Computed values

LAK + Landauer transport predicts that the hcp Ru (10$\bar{1}$3)[1$\bar{2}$10] symmetrical tilt grain boundary containing B (interstitial, 4.5 solute atoms per nm²) (remark: the same calculation in r2SCAN missed its lab check on pure metals' clean boundaries; may not be converged) has a segregation-induced change in GB specific resistance of 0.055 fΩ m², an AR of 0.374 fΩ m², a 1 − T̄ (T̄ = mean electron transmission probability) of 39.7 % and a Landauer conductance divided by cross-sectional area of 1.063 ×10¹⁵ S/m². PBEsol + Landauer transport gives the CsCl-type RuAl Σ3 (112)[1$\bar{1}$0] symmetric tilt boundary with Ag replacing Ru (4.59 solute atoms per nm²) (remark: the same calculation in r2SCAN missed its lab check on pure metals' clean boundaries; the solute hardly binds there; the solute's site lies off the boundary plane; may not be converged) a segregation-induced change in GB specific resistance of 0.254 fΩ m², an AR of 0.876 fΩ m², a 1 − T̄ (T̄ = mean electron transmission probability) of 54.5 % and a Landauer conductance divided by cross-sectional area of 0.6223 ×10¹⁵ S/m². LAK + Landauer transport predicts that H at the Σ5 (210)[001] symmetric tilt grain boundary in fcc Ir (interstitial, 3.03 solute atoms per nm²) (remark: the same calculation in r2SCAN missed its lab check on pure metals' clean boundaries) has a segregation-induced change in GB specific resistance of -0.018 fΩ m², an AR of 0.469 fΩ m², a 1 − T̄ (T̄ = mean electron transmission probability) of 48.7 % and a Landauer conductance divided by cross-sectional area of 1.037 ×10¹⁵ S/m². LDA + Landauer transport gives Co at the Σ11 STGB (boundary plane (113), tilt axis [1$\bar{1}$0]) in fcc Cu (substituting for Cu, 4.72 solute atoms per nm²) (remark: the same calculation in r2SCAN missed its lab check on pure metals' clean boundaries; the solute hardly binds there; the solute's site lies off the boundary plane; the functionals differ widely on the added resistance; what a magnetic solute adds depends strongly on the functional; may not be converged) a segregation-induced change in GB specific resistance of 0.282 fΩ m², an AR of 0.346 fΩ m², a 1 − T̄ (T̄ = mean electron transmission probability) of 28.2 % and a Landauer conductance divided by cross-sectional area of 0.8163 ×10¹⁵ S/m². r2SCAN + Landauer transport predicts that interstitial H at the 52.2° Σ75 asymmetric GB in bcc Mo with (3 $\bar{4}$ 0)/(2 $\bar{1}$1 10) planes (site ranked 3 of 210 from the most stable by a learned potential, 0.67 solute atoms per nm²) (remark: this method missed its lab check on pure metals' clean boundaries) has a segregation-induced change in GB specific resistance of 0.006 fΩ m², an AR of 0.950 fΩ m², a mean reflection coefficient for electrons arriving from the (3 $\bar{4}$ 0) grain of 53.2 %, a mean reflection coefficient for electrons arriving from the (2 $\bar{1}$1 10) grain of 52.4 % and a Landauer conductance divided by cross-sectional area of 0.5558 ×10¹⁵ S/m². PBEsol + Landauer transport predicts that fluorite CoSi$_{2}$ Σ11 (113)[1$\bar{1}$0] STGB containing Cu substituted for Si (1.07 solute atoms per nm²) (remark: the same calculation in r2SCAN missed its lab check on pure metals' clean boundaries; may not be converged) has a segregation-induced change in GB specific resistance of -0.19 fΩ m², an AR of 1.68 fΩ m², a 1 − T̄ (T̄ = mean electron transmission probability) of 57.7 % and a Landauer conductance divided by cross-sectional area of 0.3432 ×10¹⁵ S/m². r2SCAN + Landauer transport predicts that the Σ5 (310) symmetric tilt grain boundary about the [001] axis in L12 Al$_{3}$Sc, with Mn substituting for Sc (1.89 solute atoms per nm²) (remark: this method missed its lab check on pure metals' clean boundaries; what a magnetic solute adds depends strongly on the functional; may not be converged) has a segregation-induced change in GB specific resistance of 0.34 fΩ m², an AR of 2.14 fΩ m², a 1 − T̄ (T̄ = mean electron transmission probability) of 55.3 % and a Landauer conductance divided by cross-sectional area of 0.2588 ×10¹⁵ S/m². r2SCAN + Landauer transport gives O at an interstitial site of the (101)[010] STGB in θ-CuAl$_{2}$ (1.08 solute atoms per nm²) (remark: this method missed its lab check on pure metals' clean boundaries; a lower structure of the clean boundary exists) a segregation-induced change in GB specific resistance of 0.066 fΩ m², an AR of 0.735 fΩ m², a 1 − T̄ (T̄ = mean electron transmission probability) of 41.8 % and a Landauer conductance divided by cross-sectional area of 0.5685 ×10¹⁵ S/m². r2SCAN + Landauer transport predicts that Mg substituting for Si at the (110) twin boundary in MnP-type NiSi (2.94 solute atoms per nm²) (remark: this method missed its lab check on pure metals' clean boundaries; may not be converged) has a segregation-induced change in GB specific resistance of 0.47 fΩ m², an AR of 1.64 fΩ m², a 1 − T̄ (T̄ = mean electron transmission probability) of 49.8 % and a Landauer conductance divided by cross-sectional area of 0.3036 ×10¹⁵ S/m². r2SCAN + Landauer transport predicts that the CsCl-type NiAl Σ3 (112)[1$\bar{1}$0] symmetric tilt boundary with Ag replacing Al (4.98 solute atoms per nm²) (remark: this method missed its lab check on pure metals' clean boundaries; the solute changed the boundary's structure; may not be converged) has a segregation-induced change in GB specific resistance of 0.105 fΩ m², an AR of 0.396 fΩ m², a 1 − T̄ (T̄ = mean electron transmission probability) of 29.3 % and a Landauer conductance divided by cross-sectional area of 0.7399 ×10¹⁵ S/m². PBEsol + Landauer transport predicts that Sn at the Σ5 (210)[001] symmetric tilt grain boundary in fcc Rh (substituting for Rh, 3.1 solute atoms per nm²) (remark: the same calculation in r2SCAN missed its lab check on pure metals' clean boundaries; may not be converged) has a segregation-induced change in GB specific resistance of 0.152 fΩ m², an AR of 0.469 fΩ m², a 1 − T̄ (T̄ = mean electron transmission probability) of 52.4 % and a Landauer conductance divided by cross-sectional area of 1.116 ×10¹⁵ S/m². PBEsol + Landauer transport gives the Si-decorated Σ3(112)/[1$\bar{1}$0] STGB in fcc-Al (substituting for Al, 1.28 solute atoms per nm²) (remark: the same calculation in r2SCAN missed its lab check on pure metals' clean boundaries; the solute changed the boundary's structure; may not be converged) a segregation-induced change in GB specific resistance of -0.021 fΩ m², an AR of 0.275 fΩ m², a 1 − T̄ (T̄ = mean electron transmission probability) of 29.1 % and a Landauer conductance divided by cross-sectional area of 1.059 ×10¹⁵ S/m². LAK + Landauer transport gives substitutional Ti on Si sites at the (011) twin boundary in C54 TiSi$_{2}$ (3.53 solute atoms per nm², with a the shortest axis and c the longest) (remark: the same calculation in r2SCAN missed its lab check on pure metals' clean boundaries; may not be converged) a segregation-induced change in GB specific resistance of 0.894 fΩ m², an AR of 1.71 fΩ m², a 1 − T̄ (T̄ = mean electron transmission probability) of 51.2 % and a Landauer conductance divided by cross-sectional area of 0.3000 ×10¹⁵ S/m². LAK + Landauer transport predicts that Mo substituting for Si at the asymmetric 60° grain boundary (-9 3 4)/(-5 -1 20) in C11b MoSi2 (lowest arrangement found, 1.66 antisite atoms per nm²) (remark: the same calculation in r2SCAN missed its lab check on pure metals' clean boundaries; includes any change in the boundary's own structure; a lower structure may exist; sensitive to the cell, as the crystal has few channels; may not be converged) has a segregation-induced change in GB specific resistance of -1.7 fΩ m².